Relaxed structures from a DFT study of interstitial H in amorphous In-Ga-Mg oxide (In:Ga:Mg = 1:1:1)

They can include metastable forms and reference structures, such as a clean host or a free molecule. Learned potentials proposed many of the starting structures, and made any amorphous part.

A periodic cell (Ga22HIn22Mg22O88, charge +1), relaxed in r2SCAN:
155
Lattice="12.4219 0 0 0 12.4219 0 0 0 12.4219" pbc="T T T"
O 8.86 7.3 0.039
In 1.594 1.179 0.085
Mg 9.742 9.168 0.069
O 9.509 2.404 0.216
Mg 10.506 0.238 0.424
O 3.549 6.989 0.523
O 11.04 10.693 0.508
O 0.972 6.017 0.692
Mg 7.235 8.055 0.758
O 7.98 9.938 0.797
Ga 8.316 3.619 0.872
O 11.151 8.057 1.133
O 1.318 11.633 1.244
O 5.41 8.604 1.331
In 5.151 0.928 1.372
Mg 1.94 7.808 1.485
O 6.064 11.54 1.499
Mg 5.266 3.915 1.618
O 5.965 5.709 1.743
Mg 9.852 6.656 1.725
O 6.891 2.77 1.77
O 11.99 3.425 1.996
Ga 4.722 7.034 1.98
O 1.768 1.709 2.141
O 8.935 4.824 2.145
Mg 0.567 5.135 2.331
Mg 4.79 10.176 2.331
O 10.966 0.11 2.54
In 11.12 10.348 2.547
Ga 7.568 10.945 2.45
O 4.472 2.442 2.647
O 2.528 4.694 2.61
O 8.294 7.531 2.656
O 2.833 9.514 2.658
Ga 2.233 11.289 2.759
Ga 2.721 2.949 3.043
O 11.279 5.976 3.047
O 3.977 11.998 2.997
In 0.091 1.301 3.236
In 10.499 3.935 3.342
In 7.342 5.761 3.299
O 1.412 7.072 3.321
O 9.16 10.561 3.309
O 7.479 0.257 3.496
Ga 7.301 2.266 3.523
O 6.425 9.864 3.625
O 9.152 2.273 3.734
O 4.129 7.064 3.671
Mg 9.448 0.195 3.75
Ga 12.097 7.38 3.891
O 11.771 9.163 4.049
Ga 2.678 5.727 4.242
O 1.251 12.027 4.156
O 7.005 4.03 4.429
Mg 2.772 8.463 4.365
In 8.105 8.621 4.384
H 6.428 10.339 4.533
In 4.044 0.94 4.57
O 11.721 2.497 4.727
O 2.599 2.389 4.8
O 5.986 1.77 4.946
O 6.885 6.873 5.046
O 4.135 4.655 5.073
O 9.909 4.548 5.29
O 1.369 4.667 5.412
O 9.375 0.335 5.739
Ga 5.605 3.553 5.665
O 2.762 6.986 5.678
O 11.877 7.131 5.746
In 7.263 0.259 5.82
In 9.775 2.458 5.814
In 4.956 6.561 5.918
O 9.175 9.182 5.945
O 3.034 9.762 5.876
O 6.594 10.749 5.973
In 1.638 11.36 6.112
Mg 7.895 4.939 6.231
Mg 11.108 9.077 6.17
Ga 2.821 3.684 6.346
O 3.664 0.028 6.365
Mg 0.179 3.156 6.422
Ga 10.732 5.799 6.397
Mg 4.686 10.747 6.364
O 12.066 10.822 6.538
O 8.011 2.944 6.829
In 1.224 6.309 6.926
O 4.474 2.834 7.011
O 6.031 4.908 6.979
O 9.08 6.252 6.959
O 11.127 2.01 7.346
Mg 7.979 9.908 7.273
In 10.726 12.167 7.283
O 1.703 2.52 7.564
O 11.95 5.089 7.624
O 4.553 7.593 7.681
O 2.762 4.984 7.79
O 6.814 0.556 7.861
Mg 3.496 1.365 8.003
O 10.712 8.248 8.057
In 3.103 9.223 8.102
O 4.97 10.269 8.229
O 2.041 11.205 8.195
O 9.212 11.151 8.222
Ga 7.638 2.166 8.437
Ga 9.097 7.351 8.388
O 1.7 7.726 8.402
O 7.601 8.367 8.448
Ga 5.087 4.069 8.509
Ga 5.828 11.753 8.903
Mg 3.383 6.4 9.021
O 11.673 0.228 9.182
Ga 10.984 2.008 9.21
In 5.852 7.779 9.303
Ga 0.732 11.582 9.405
O 9.134 1.911 9.521
O 3.675 3.003 9.485
O 6.373 3.012 9.457
In 1.704 3.723 9.456
O 4.469 0.371 9.57
Mg 11.355 5.433 9.584
O 5.16 5.624 9.589
O 9.456 6.041 9.66
Ga 11.256 8.779 9.686
O 11.835 3.468 9.957
O 0.22 9.913 10.046
O 7.098 10.932 9.972
Ga 9.016 11.051 10.024
O 3.628 8.199 10.201
O 2.032 5.687 10.342
Mg 1.547 7.754 10.403
O 11.974 7.209 10.467
O 9.796 9.462 10.564
In 4.918 2.165 10.898
Mg 3.608 11.763 11.025
O 1.663 11.944 10.974
Mg 8.339 1.527 11.299
Mg 5.921 5.412 11.412
Ga 9.096 5.845 11.427
O 6.104 7.509 11.405
O 9.005 12.135 11.526
O 1.522 3.252 11.748
O 4.705 10.345 11.753
O 6.449 1.058 11.9
O 7.73 4.647 11.855
Ga 4.52 8.478 11.886
In 6.744 11.2 11.977
O 10.821 5.32 12.099
O 11.98 1.259 12.152
O 4.61 4.058 12.205
In 2.645 5.017 12.224
O 1.221 8.51 12.249
In 0.551 10.434 12.154
O 3.709 0.941 12.277
In 11.644 3.307 12.271
Ga 12.045 6.993 12.332

A periodic cell (Ga22HIn22Mg22O88, charge +1), relaxed in HSE06:
155
Lattice="12.4219 0 0 0 12.4219 0 0 0 12.4219" pbc="T T T"
In 1.591 1.18 0.088
O 8.854 7.298 0.053
Mg 9.746 9.166 0.074
O 9.506 2.434 0.196
Mg 10.533 0.208 0.419
O 3.555 6.98 0.518
O 11.066 10.674 0.536
O 0.978 6.015 0.678
Mg 7.234 8.065 0.76
O 7.97 9.951 0.796
Ga 8.325 3.642 0.87
O 11.15 8.028 1.103
O 1.35 11.633 1.236
O 5.408 8.598 1.331
In 5.115 0.913 1.37
Mg 1.936 7.783 1.473
O 6.057 11.548 1.506
Mg 5.292 3.907 1.584
Mg 9.841 6.677 1.75
O 6.916 2.789 1.775
O 5.955 5.702 1.767
O 11.958 3.455 1.97
Ga 4.716 7.028 1.977
O 1.741 1.727 2.143
O 8.94 4.836 2.155
Mg 0.55 5.135 2.31
Mg 4.793 10.171 2.335
Ga 7.562 10.959 2.456
O 10.977 0.107 2.555
O 4.467 2.456 2.6
O 2.49 4.692 2.636
In 11.097 10.359 2.569
O 8.284 7.532 2.679
O 2.852 9.529 2.674
Ga 2.245 11.293 2.761
Ga 2.726 2.949 3.034
O 3.979 12.023 3.003
O 11.279 5.982 3.055
In 0.103 1.275 3.259
In 10.503 3.941 3.344
In 7.334 5.757 3.305
O 1.407 7.09 3.321
O 9.151 10.587 3.303
O 7.485 0.276 3.5
Ga 7.312 2.274 3.521
O 6.425 9.882 3.636
O 9.162 2.282 3.742
O 4.109 7.057 3.659
Mg 9.448 0.208 3.752
Ga 12.101 7.378 3.903
O 11.736 9.152 4.04
Ga 2.668 5.731 4.243
O 1.268 12.019 4.164
O 7.02 4.032 4.442
Mg 2.784 8.458 4.362
In 8.064 8.611 4.397
H 6.421 10.355 4.54
In 4.041 0.937 4.59
O 11.738 2.486 4.718
O 2.629 2.4 4.791
O 5.977 1.776 4.938
O 6.841 6.89 5.022
O 4.138 4.668 5.08
O 9.949 4.529 5.305
O 1.372 4.666 5.438
O 9.37 0.338 5.743
Ga 5.599 3.56 5.654
O 2.758 6.984 5.678
In 7.263 0.268 5.815
In 9.793 2.449 5.81
O 11.879 7.133 5.754
In 4.948 6.552 5.924
O 9.146 9.18 5.934
O 3.039 9.759 5.878
O 6.581 10.772 5.97
In 1.629 11.328 6.115
Mg 11.082 9.077 6.162
Mg 7.912 4.898 6.254
O 3.642 0.03 6.372
Mg 0.191 3.144 6.415
Ga 2.824 3.695 6.353
Ga 10.743 5.798 6.409
Mg 4.676 10.761 6.372
O 12.046 10.828 6.504
O 8.044 2.931 6.841
O 9.079 6.247 6.944
In 1.232 6.307 6.94
O 4.476 2.843 7.006
O 6.041 4.896 6.974
O 11.134 1.998 7.335
Mg 7.973 9.914 7.275
In 10.718 12.153 7.282
O 1.711 2.534 7.57
O 11.953 5.118 7.647
O 4.567 7.589 7.679
O 2.771 4.989 7.795
O 6.812 0.556 7.852
Mg 3.505 1.383 8.001
O 10.689 8.273 8.059
In 3.119 9.211 8.099
O 4.963 10.283 8.226
O 2.012 11.151 8.188
O 9.208 11.152 8.231
Ga 7.649 2.153 8.44
Ga 9.091 7.353 8.37
O 1.72 7.723 8.404
O 7.592 8.365 8.446
Ga 5.099 4.062 8.505
Ga 5.826 11.76 8.9
Mg 3.389 6.399 9.023
O 11.689 0.226 9.155
Ga 10.989 2 9.196
In 5.858 7.751 9.299
O 6.375 2.998 9.45
Ga 0.732 11.567 9.412
O 9.141 1.895 9.524
O 3.685 3.005 9.485
In 1.714 3.721 9.455
O 4.465 0.372 9.568
Mg 11.344 5.422 9.61
O 5.175 5.621 9.578
O 9.45 6.062 9.657
Ga 11.245 8.777 9.693
O 11.847 3.449 9.946
O 7.095 10.97 9.99
Ga 9.011 11.048 10.034
O 0.188 9.924 10.071
O 3.643 8.196 10.195
O 2.042 5.675 10.339
Mg 1.556 7.744 10.404
O 11.983 7.213 10.458
O 9.787 9.46 10.573
In 4.922 2.157 10.889
Mg 3.605 11.765 11.025
O 1.662 11.938 10.974
Mg 8.349 1.512 11.311
Mg 5.918 5.417 11.405
Ga 9.092 5.86 11.422
O 6.101 7.509 11.397
O 9.029 12.133 11.534
O 1.525 3.248 11.741
O 4.7 10.345 11.758
O 6.44 1.056 11.907
O 7.725 4.673 11.862
Ga 4.52 8.475 11.881
O 10.834 5.307 12.025
In 6.725 11.199 11.986
O 11.985 1.257 12.164
O 4.607 4.068 12.19
In 2.644 5.009 12.21
O 1.247 8.515 12.244
In 0.57 10.424 12.166
O 3.701 0.948 12.266
In 11.631 3.293 12.263
Ga 12.034 6.964 12.315

A periodic cell (Ga22HIn22Mg22O88, charge +1), relaxed in r2SCAN:
155
Lattice="12.4219 0 0 0 12.4219 0 0 0 12.4219" pbc="T T T"
O 8.815 7.326 0.048
Mg 9.668 9.199 0.007
O 12.01 1.321 0.161
O 9.495 2.536 0.152
Mg 10.37 0.199 0.341
O 10.921 10.71 0.372
O 3.481 6.934 0.482
O 0.885 6.047 0.701
O 7.961 9.986 0.734
Mg 7.202 8.13 0.805
Ga 8.277 3.714 0.869
O 11.067 8.148 1.177
O 5.308 8.623 1.21
In 5.08 0.923 1.359
Mg 1.948 7.83 1.51
O 6.116 11.623 1.453
Mg 5.239 3.917 1.598
O 5.939 5.728 1.666
O 6.921 2.853 1.821
Mg 9.723 6.826 1.816
O 0.74 11.261 1.791
Ga 4.668 7.04 1.892
O 1.786 1.602 2.032
O 11.874 3.52 2.056
O 8.855 4.949 2.153
O 10.649 0.131 2.344
Mg 4.83 10.205 2.312
In 12.21 1.414 2.44
Mg 0.529 5.215 2.372
In 11.131 10.359 2.464
Ga 7.543 10.921 2.462
O 4.428 2.46 2.571
O 2.43 4.618 2.616
O 8.133 7.62 2.723
O 2.884 9.472 2.681
O 3.917 12.016 2.817
Ga 2.188 11.197 2.882
Ga 2.674 2.862 3.014
O 11.189 6.074 3.081
In 10.36 4.122 3.346
In 7.185 5.871 3.34
O 1.39 7.037 3.315
O 9.157 10.564 3.331
O 7.522 0.335 3.527
O 6.366 9.898 3.5
Ga 7.303 2.293 3.559
O 4.123 6.996 3.596
Mg 9.457 0.167 3.81
O 9.211 2.404 3.842
Ga 12.105 7.434 3.929
O 11.787 9.209 4.063
Ga 2.697 5.674 4.204
Mg 2.853 8.435 4.37
O 1.739 12.07 4.44
O 7.046 4.098 4.488
In 7.863 8.846 4.476
In 3.879 0.767 4.578
O 12.187 1.555 4.594
H 0.453 0.851 4.684
O 2.627 2.387 4.791
O 5.934 1.776 4.907
O 4.155 4.632 5.052
O 6.831 6.859 5.193
O 10.968 4.069 5.388
O 1.396 4.662 5.425
O 2.814 6.953 5.645
In 7.181 0.125 5.726
Ga 5.586 3.506 5.675
O 9.332 0.36 5.778
O 11.988 7.087 5.769
In 9.653 2.462 5.929
O 9.22 8.989 5.938
Mg 0.256 2.92 6.026
In 4.888 6.534 6.001
O 3.129 9.654 5.973
Mg 11.146 9.04 6.138
O 6.791 10.601 6.138
Ga 2.835 3.676 6.32
Mg 7.678 5.141 6.304
Mg 4.866 10.559 6.321
In 1.765 11.23 6.295
O 3.902 12.336 6.433
Ga 11.054 5.604 6.451
O 12.153 10.769 6.622
O 9.322 5.976 6.782
O 7.986 3.167 6.865
O 4.45 2.811 7.027
O 5.909 4.918 7.048
In 1.333 6.367 6.966
In 10.796 12.166 7.227
O 11.171 1.949 7.255
Mg 8.153 9.816 7.328
O 1.671 2.546 7.461
O 6.837 0.615 7.773
O 2.915 5.009 7.79
O 4.577 7.582 7.784
O 12.162 5.268 7.903
Mg 3.527 1.311 7.984
O 10.764 8.233 8.026
Ga 9.235 7.197 8.175
In 3.215 9.251 8.249
O 9.334 11.128 8.203
O 7.692 8.141 8.285
O 5.02 10.269 8.253
Ga 7.551 2.239 8.383
O 1.738 7.807 8.414
O 2.125 11.335 8.38
Ga 4.91 4.095 8.521
Ga 5.871 11.792 8.814
Ga 10.935 2.047 9.108
Mg 3.363 6.465 9.119
O 11.662 0.283 9.233
In 1.595 3.808 9.271
In 6.019 7.594 9.266
O 9.092 1.993 9.427
O 6.286 3.052 9.419
O 4.525 0.407 9.536
O 3.532 2.98 9.51
Ga 0.696 11.616 9.485
O 9.454 6.022 9.603
O 5.103 5.613 9.677
Ga 11.192 8.846 9.663
Mg 11.394 5.505 9.764
O 7.131 10.986 9.912
O 11.795 3.423 9.959
Ga 9.024 11.128 9.983
O 0.195 9.944 10.075
O 1.913 5.708 10.297
O 3.495 8.262 10.284
Mg 1.463 7.864 10.41
O 11.911 7.332 10.53
O 9.716 9.498 10.51
In 4.909 2.211 10.865
Mg 3.592 11.787 10.92
O 1.592 11.971 11.143
Mg 8.294 1.671 11.23
Ga 9.053 5.907 11.38
O 6.102 7.548 11.358
O 8.964 12.271 11.427
Mg 5.855 5.453 11.509
O 4.731 10.436 11.675
O 1.378 3.363 11.76
O 7.693 4.698 11.827
Ga 4.545 8.576 11.808
O 6.444 1.164 11.893
In 6.758 11.3 11.925
O 10.811 5.364 11.964
O 3.703 0.948 12.192
In 11.561 3.384 12.22
O 4.537 4.059 12.199
In 2.575 5.07 12.182
In 0.471 10.467 12.248
In 1.679 1.391 12.342
O 1.162 8.553 12.313
Ga 12.012 7.114 12.387

A periodic cell (Ga22HIn22Mg22O88, charge +1), relaxed in HSE06:
155
Lattice="12.4219 0 0 0 12.4219 0 0 0 12.4219" pbc="T T T"
Mg 9.669 9.203 0.021
O 9.502 2.56 0.133
O 8.805 7.331 0.054
O 12.012 1.336 0.17
Mg 10.398 0.184 0.353
O 10.937 10.7 0.402
O 3.478 6.914 0.483
O 0.889 6.032 0.689
O 7.947 9.994 0.732
Mg 7.203 8.135 0.814
Ga 8.296 3.732 0.864
O 11.069 8.123 1.15
O 5.302 8.608 1.204
In 5.033 0.893 1.358
Mg 5.285 3.903 1.541
Mg 1.947 7.805 1.504
O 6.109 11.627 1.466
O 5.936 5.72 1.691
O 6.958 2.866 1.821
Mg 9.723 6.832 1.817
O 0.756 11.213 1.8
Ga 4.662 7.024 1.887
O 1.779 1.609 2.03
O 11.851 3.537 2.048
O 8.865 4.955 2.161
Mg 4.84 10.189 2.325
O 10.683 0.149 2.364
In 12.208 1.463 2.447
Mg 0.52 5.218 2.362
O 4.435 2.478 2.501
In 11.146 10.387 2.483
Ga 7.548 10.927 2.464
O 2.399 4.611 2.637
O 8.132 7.605 2.731
O 2.905 9.473 2.703
O 3.913 12.021 2.838
Ga 2.192 11.184 2.901
Ga 2.699 2.861 2.999
O 11.189 6.078 3.087
In 7.185 5.855 3.34
O 1.383 7.04 3.312
O 9.169 10.586 3.308
In 10.36 4.136 3.354
O 7.532 0.344 3.537
O 6.386 9.892 3.497
Ga 7.311 2.293 3.555
O 4.105 6.99 3.585
Mg 9.459 0.173 3.808
O 9.219 2.417 3.851
Ga 12.107 7.435 3.932
O 11.763 9.202 4.056
Ga 2.691 5.675 4.202
Mg 2.87 8.428 4.375
O 7.05 4.092 4.493
In 7.856 8.821 4.464
O 1.752 12.052 4.463
In 3.856 0.741 4.61
O 12.231 1.597 4.59
H 0.486 0.892 4.688
O 2.675 2.393 4.774
O 5.926 1.774 4.896
O 4.152 4.642 5.053
O 6.81 6.853 5.174
O 10.949 4.082 5.394
O 1.398 4.66 5.437
O 2.812 6.947 5.645
In 7.183 0.137 5.727
Ga 5.573 3.505 5.653
O 9.331 0.366 5.777
O 11.984 7.093 5.771
In 9.654 2.463 5.927
O 9.195 9.009 5.921
Mg 0.242 2.947 6.048
In 4.884 6.521 6.003
O 3.126 9.654 5.986
Mg 11.12 9.047 6.129
O 6.765 10.633 6.152
Ga 2.833 3.68 6.317
Mg 7.679 5.123 6.303
In 1.74 11.199 6.307
Mg 4.85 10.574 6.356
Ga 11.039 5.622 6.45
O 3.884 12.34 6.461
O 12.125 10.778 6.597
O 9.307 5.992 6.782
O 8.013 3.168 6.883
O 4.447 2.82 7.018
O 5.91 4.907 7.032
In 1.333 6.363 6.966
In 10.78 12.161 7.233
O 11.159 1.942 7.252
Mg 8.141 9.831 7.317
O 1.669 2.563 7.462
O 6.832 0.624 7.773
O 2.911 5.011 7.787
O 4.585 7.585 7.774
O 12.15 5.281 7.891
Mg 3.547 1.331 7.985
O 10.741 8.253 8.028
Ga 9.222 7.208 8.177
O 9.322 11.134 8.214
O 7.687 8.16 8.292
In 3.216 9.24 8.255
O 5.011 10.272 8.278
Ga 7.563 2.238 8.392
O 1.75 7.792 8.414
O 2.093 11.273 8.382
Ga 4.923 4.089 8.51
Ga 5.87 11.799 8.816
Ga 10.938 2.042 9.105
Mg 3.37 6.461 9.109
O 11.681 0.286 9.211
In 1.616 3.809 9.265
In 6.017 7.596 9.251
O 9.097 1.985 9.438
O 6.285 3.046 9.416
O 4.515 0.404 9.536
O 3.544 2.978 9.502
Ga 0.69 11.601 9.502
O 5.119 5.617 9.645
O 9.452 6.041 9.606
Mg 11.384 5.499 9.749
Ga 11.186 8.834 9.672
O 11.807 3.417 9.948
O 7.126 11.024 9.936
Ga 9.018 11.12 9.997
O 0.169 9.945 10.1
O 1.934 5.689 10.292
O 3.496 8.26 10.283
Mg 1.474 7.838 10.41
O 11.922 7.319 10.518
O 9.719 9.498 10.524
In 4.913 2.202 10.857
Mg 3.587 11.786 10.92
Mg 8.306 1.647 11.245
O 1.584 11.959 11.158
O 6.092 7.549 11.334
Ga 9.055 5.92 11.381
O 8.994 12.265 11.44
Mg 5.86 5.454 11.47
O 4.723 10.438 11.686
O 1.383 3.355 11.765
O 7.693 4.721 11.834
Ga 4.549 8.576 11.801
O 6.436 1.155 11.891
O 10.811 5.358 11.945
In 6.739 11.301 11.939
O 3.69 0.951 12.18
In 11.562 3.385 12.204
O 4.545 4.069 12.166
In 2.579 5.062 12.174
In 1.671 1.389 12.347
O 1.171 8.537 12.309
In 0.477 10.439 12.261
Ga 12.012 7.092 12.373

A periodic cell (Ga22HIn22Mg22O88, charge -1), relaxed in r2SCAN:
155
Lattice="12.4219 0 0 0 12.4219 0 0 0 12.4219" pbc="T T T"
In 1.715 1.195 0.036
O 9.489 2.527 0.145
O 8.829 7.332 0.105
O 12.041 1.251 0.202
Mg 9.797 9.201 0.188
Mg 10.493 0.086 0.427
O 3.515 6.942 0.51
O 0.958 5.985 0.657
O 11.195 10.647 0.67
Mg 7.204 8.134 0.799
O 7.956 10.017 0.775
Ga 8.26 3.681 0.857
O 1.821 11.571 0.882
O 11.157 7.975 1.125
In 5.326 1.07 1.317
O 5.32 8.635 1.275
Mg 1.895 7.788 1.46
O 5.937 11.579 1.469
Mg 5.174 3.978 1.668
O 6.834 2.814 1.768
O 5.921 5.749 1.777
Mg 9.779 6.755 1.828
O 11.894 3.526 1.904
Ga 4.666 7.07 1.974
O 8.871 4.879 2.146
O 1.754 1.606 2.17
Mg 0.545 5.161 2.317
O 10.678 0.18 2.435
Mg 4.74 10.183 2.403
Ga 7.449 10.941 2.491
In 12.201 1.498 2.64
O 2.469 4.597 2.647
O 2.78 9.383 2.563
Ga 2.149 11.168 2.617
O 4.44 2.414 2.663
O 8.223 7.634 2.722
In 11.216 10.517 2.81
O 11.227 5.943 3.039
Ga 2.676 2.849 3.099
O 3.785 11.857 3.202
In 10.423 3.991 3.35
In 7.286 5.884 3.339
O 1.337 6.996 3.305
O 9.099 10.639 3.339
O 7.334 0.321 3.47
O 6.317 9.887 3.526
Ga 7.245 2.337 3.558
Mg 9.287 0.231 3.739
O 9.085 2.32 3.718
O 4.053 7.017 3.656
O 0.667 11.383 3.665
Ga 12.036 7.302 3.941
O 11.52 8.998 4.123
Ga 2.618 5.675 4.258
Mg 2.717 8.422 4.314
O 6.987 4.116 4.431
O 11.685 2.4 4.478
In 7.828 8.84 4.465
In 4.084 0.868 4.639
O 2.59 2.312 4.87
O 5.992 1.85 4.963
O 4.11 4.647 5.09
O 6.764 6.956 5.076
O 9.946 4.51 5.339
O 1.373 4.586 5.429
O 9.28 0.337 5.731
Ga 5.599 3.587 5.685
O 2.682 6.973 5.67
In 7.118 0.162 5.81
In 9.81 2.427 5.776
O 11.861 7.008 5.788
O 2.965 9.813 5.769
H 1.207 0.545 5.859
In 4.894 6.562 5.932
In 1.347 11.231 5.868
Mg 0.533 2.444 5.993
O 9.1 9.011 5.97
Mg 7.897 4.918 6.241
Mg 10.988 8.905 6.165
O 6.727 10.627 6.169
Mg 4.796 10.577 6.274
Ga 2.838 3.712 6.408
O 4.28 0.019 6.465
Ga 10.743 5.694 6.53
O 11.902 10.617 6.534
O 8.068 2.981 6.821
O 4.495 2.878 7.049
O 6.033 4.934 6.985
O 9.07 6.188 7.007
In 1.175 6.255 6.963
O 11.251 1.897 7.181
In 10.682 12.09 7.211
Mg 8.078 9.848 7.342
O 1.789 2.471 7.573
O 4.473 7.621 7.658
O 2.757 5.004 7.807
O 6.88 0.554 7.879
O 11.93 5.238 7.856
Mg 3.612 1.305 7.959
In 2.989 9.261 7.99
O 1.989 11.168 8.014
O 10.623 8.259 8.104
O 4.955 10.158 8.275
O 9.256 11.104 8.27
Ga 7.663 2.171 8.392
Ga 9.04 7.307 8.414
O 1.667 7.732 8.39
Ga 5.106 4.111 8.532
O 7.587 8.368 8.527
Ga 5.837 11.713 8.816
Ga 11.029 1.991 9.036
Mg 3.374 6.43 9.026
O 11.658 0.206 9.117
In 5.735 8.04 9.287
Ga 0.757 11.6 9.275
O 9.197 1.936 9.431
O 6.419 3.035 9.435
In 1.697 3.707 9.395
O 3.697 3.03 9.507
O 4.518 0.348 9.558
O 5.126 5.658 9.584
Mg 11.312 5.437 9.735
O 9.399 6.042 9.703
Ga 11.241 8.809 9.692
O 11.851 3.363 9.943
O 0.23 9.956 10.008
O 7.114 10.963 9.974
Ga 9.032 11.04 10.057
O 3.58 8.186 10.214
O 1.989 5.667 10.317
Mg 1.526 7.75 10.382
O 11.964 7.25 10.464
O 9.854 9.503 10.674
In 4.988 2.17 10.845
O 1.663 12.104 10.8
Mg 3.595 11.797 11.035
Mg 8.424 1.551 11.231
Mg 5.875 5.501 11.396
O 6.08 7.577 11.375
Ga 9.049 5.901 11.463
O 9.126 12.188 11.481
O 4.7 10.337 11.626
O 1.492 3.223 11.726
O 6.552 1.089 11.862
O 7.663 4.723 11.869
O 10.838 5.295 11.917
Ga 4.474 8.483 11.888
In 6.661 11.189 11.963
In 0.598 10.445 12.087
O 3.825 1.009 12.249
In 11.606 3.283 12.191
O 4.603 4.087 12.22
In 2.634 4.999 12.179
O 1.219 8.502 12.215
Ga 12.023 6.969 12.31

A periodic cell (Ga22HIn22Mg22O88, charge -1), relaxed in HSE06:
155
Lattice="12.4219 0 0 0 12.4219 0 0 0 12.4219" pbc="T T T"
In 1.71 1.19 0.045
O 9.482 2.559 0.129
O 8.824 7.335 0.114
O 12.036 1.273 0.203
Mg 9.801 9.2 0.19
Mg 10.533 0.054 0.435
O 3.523 6.936 0.505
O 0.966 5.978 0.65
O 11.215 10.624 0.697
Mg 7.213 8.141 0.817
O 7.946 10.028 0.767
Ga 8.26 3.7 0.856
O 1.778 11.582 0.917
O 11.159 7.952 1.095
In 5.322 1.085 1.293
O 5.33 8.626 1.274
Mg 1.908 7.777 1.458
O 5.948 11.608 1.479
Mg 5.191 3.976 1.648
O 6.846 2.816 1.771
O 5.913 5.742 1.802
Mg 9.777 6.77 1.837
O 11.851 3.561 1.882
Ga 4.664 7.068 1.97
O 1.727 1.63 2.169
O 8.865 4.889 2.155
Mg 0.531 5.172 2.31
O 10.726 0.183 2.449
Mg 4.761 10.185 2.403
Ga 7.465 10.96 2.492
In 12.175 1.572 2.604
O 4.431 2.426 2.619
O 2.822 9.373 2.55
Ga 2.162 11.141 2.63
O 2.435 4.6 2.667
O 8.219 7.626 2.732
In 11.23 10.52 2.833
O 11.225 5.948 3.049
Ga 2.679 2.855 3.091
O 3.783 11.857 3.218
In 7.277 5.882 3.347
O 1.323 7.022 3.307
O 9.114 10.671 3.316
In 10.411 4.019 3.36
O 7.362 0.339 3.485
O 6.343 9.9 3.515
Ga 7.258 2.337 3.558
O 4.031 7.008 3.64
Mg 9.312 0.241 3.734
O 9.101 2.333 3.721
O 0.7 11.231 3.708
Ga 12.032 7.307 3.952
O 11.386 8.954 4.101
Ga 2.611 5.685 4.258
Mg 2.736 8.428 4.311
O 7.003 4.114 4.44
O 11.703 2.422 4.47
In 7.821 8.832 4.454
In 4.069 0.863 4.652
O 5.979 1.853 4.95
O 2.606 2.322 4.86
O 6.719 6.984 5.039
O 4.116 4.663 5.093
O 9.963 4.502 5.356
O 1.387 4.602 5.437
O 9.294 0.341 5.728
Ga 5.593 3.594 5.669
O 2.686 6.98 5.669
In 7.144 0.181 5.801
H 1.237 0.515 5.834
In 9.84 2.42 5.769
O 11.865 7.018 5.797
O 2.975 9.809 5.781
In 4.892 6.56 5.93
In 1.335 11.195 5.888
Mg 0.55 2.41 5.989
O 9.048 9.021 5.984
Mg 10.939 8.91 6.153
O 6.699 10.673 6.172
Mg 7.923 4.871 6.261
Mg 4.776 10.618 6.294
Ga 2.836 3.727 6.407
O 4.232 0.044 6.479
Ga 10.747 5.705 6.533
O 11.868 10.616 6.499
O 8.107 2.955 6.828
O 4.495 2.902 7.042
O 6.051 4.928 6.974
O 9.066 6.189 6.997
In 1.181 6.265 6.965
O 11.258 1.873 7.175
In 10.668 12.07 7.218
Mg 8.031 9.864 7.351
O 1.797 2.479 7.572
O 4.487 7.607 7.658
O 2.746 5.007 7.811
O 6.869 0.563 7.866
O 11.931 5.261 7.857
Mg 3.621 1.336 7.953
In 3.015 9.243 7.989
O 1.947 11.101 8.025
O 10.61 8.273 8.108
O 4.944 10.179 8.269
O 9.234 11.108 8.278
Ga 7.676 2.158 8.397
Ga 9.032 7.319 8.396
O 1.692 7.725 8.396
Ga 5.127 4.107 8.522
O 7.569 8.366 8.534
Ga 5.832 11.722 8.81
Ga 11.035 1.977 9.029
Mg 3.369 6.422 9.025
O 11.67 0.197 9.099
In 5.746 7.938 9.291
Ga 0.751 11.577 9.299
O 9.204 1.924 9.437
O 6.424 3.027 9.425
In 1.71 3.706 9.394
O 3.711 3.042 9.502
O 4.511 0.356 9.553
O 5.145 5.659 9.573
Mg 11.302 5.443 9.724
O 9.395 6.068 9.7
Ga 11.23 8.8 9.704
O 11.858 3.353 9.928
O 0.197 9.96 10.048
O 7.11 11.017 9.998
Ga 9.027 11.042 10.07
O 3.602 8.172 10.212
O 2.002 5.652 10.32
Mg 1.54 7.737 10.386
O 11.976 7.247 10.459
O 9.839 9.498 10.677
In 4.991 2.158 10.826
O 1.663 12.086 10.818
Mg 3.594 11.801 11.025
Mg 8.439 1.532 11.246
Mg 5.868 5.496 11.402
O 6.077 7.561 11.377
Ga 9.045 5.916 11.458
O 9.175 12.192 11.485
O 1.496 3.214 11.719
O 4.678 10.337 11.653
O 6.546 1.094 11.858
O 7.661 4.745 11.875
O 10.838 5.292 11.886
Ga 4.477 8.473 11.886
In 6.628 11.17 11.974
In 0.612 10.422 12.112
O 3.818 1.012 12.237
In 11.592 3.286 12.167
O 4.596 4.095 12.215
In 2.632 4.988 12.175
O 1.247 8.498 12.214
Ga 12.022 6.941 12.298
